Simulation summary

crystal  symmetry  method  elastic Debye temperature [K]
Cu2In2SeSTe2  C2  DFT-PBEsol  219.4